Compound & Symmetry & Theory & Result \\
\hline
Cs4Ca4SbPAs2 & No. 107 & PBEsol & shear modulus (Hill average) 10.33 GPa; Young's modulus (Hill average) 26.54 GPa; highest zone-centre vibration of the computed cell 246.2 cm⁻¹; energy of mixing from Cs2Ca2PAs and Cs2Ca2SbAs in the P4mm structure 2.025 meV/atom; Poisson's ratio (Hill average) 0.285; longitudinal speed of sound in a polycrystal 3.031 km/s \\
SrMg2Pb2 & No. 139 & PET-MAD-S 1.6 (machine-learned potential) & shear modulus (Hill average) 5.60 GPa; Young's modulus (Hill average) 15.91 GPa; elastic constant C11 38.89 GPa; elastic constant C12 31.56 GPa; elastic constant C13 28.15 GPa; elastic constant C33 47.82 GPa \\
NaCdI3 & No. 12 & SevenNet-0+D3(BJ) (machine-learned potential) & shear modulus (Hill average) 5.29 GPa; Young's modulus (Hill average) 14.37 GPa; Poisson's ratio (Hill average) 0.357; longitudinal speed of sound in a polycrystal 2.217 km/s; transverse speed of sound in a polycrystal 1.044 km/s; elastic Debye temperature 106.6 K \\
MgSc2HfO6 & No. 148 & PET-OMAD-S+D3(BJ) (machine-learned potential) & shear modulus (Hill average) 78.50 GPa; Young's modulus (Hill average) 195.3 GPa; elastic constant C11 356.2 GPa; elastic constant C12 130.4 GPa; elastic constant C13 50.58 GPa; elastic constant C33 134.3 GPa \\
AgInZrTe3 & P21/m & PET-MAD-S 1.6 (machine-learned potential) & shear modulus (Hill average) 13.63 GPa; Young's modulus (Hill average) 34.93 GPa; Poisson's ratio (Hill average) 0.281; longitudinal speed of sound in a polycrystal 2.635 km/s; transverse speed of sound in a polycrystal 1.453 km/s; elastic Debye temperature 155.4 K \\
niobium arsenide & No. 109 & r2SCAN & shear modulus (Hill average) 96.00 GPa; Young's modulus (Hill average) 242.8 GPa; elastic constant C11 292.0 GPa; elastic constant C12 142.2 GPa; elastic constant C13 115.3 GPa; elastic constant C33 234.4 GPa \\
InGa3Al2N6 & No. 115 & PBEsol & shear modulus (Hill average) 95.85 GPa; Young's modulus (Hill average) 244.6 GPa; elastic constant C11 344.5 GPa; elastic constant C12 56.94 GPa; elastic constant C13 145.8 GPa \\
NbNi2 & Immm & PET-OMat-S (machine-learned potential) & shear modulus (Hill average) 59.35 GPa; Young's modulus (Hill average) 161.0 GPa; Poisson's ratio (Hill average) 0.356; longitudinal speed of sound in a polycrystal 5.479 km/s; transverse speed of sound in a polycrystal 2.591 km/s; elastic Debye temperature 367.6 K \\